Computed values

crystal & case & theory & remark & anharmonic vibrational frequency in the Morse approximation [cm^-1] \\
\hline
(0001) surface of β-Si3N4 bearing 6.0 NH2 and 6.0 NH per square nanometer & band of the antisymmetric N-H stretch of weakly hydrogen-bonded NH2 bonded to Si (one mode per cell) at the reacting site before the step N-HfCl(NH2)2* + NH3 → N-Hf(NH2)3* + HCl (earlier: HfCl4 binds at N-H and loses Cl as HCl, then NH3 replaces the grafted group's Cl with NH2, releasing HCl (twice)), 1.5 nm² per periodic cell & r²SCAN+rVV10 & such values missed their lab check in r2SCAN+rVV10; rough for a hydrogen-bonded group & 3433 \\
amorphous SiO2 with 4.1 OH per nm² & band of the O-H stretch of hydrogen-bonded OH bonded to Si (the higher in wavenumber of 2 such; one mode per cell) at the reacting site after the step O-H* + O-Ru(C5H5)* → (O)2Ru* + CpH (earlier: RuCp2 binds at O-H and loses Cp as CpH), 1.5 nm² cell & r²SCAN+rVV10 & such values missed their lab check in r2SCAN+rVV10; one small patch, and a learned potential made the glass; the product may have lower forms; rough for a hydrogen-bonded group & 3498 \\